First-principles data

## Si, Sb substitutional paired with an Au substitutional, charge -1, spin 1/2, about Cs symmetry, nucleus: Sb with 3 Si at 2.53 Å and 1 Au at 2.64 Å, part of the defect, 2.64 Å from the atom with the most spin
DD-PBE0 on HSE06 geometries results
remark: the isotropic part lacks core polarization
isotropic part of the ¹²¹Sb hyperfine tensor: -78.3 MHz
¹²¹Sb dipolar hyperfine coupling T (A∥ = a_iso + 2T): -1.54 MHz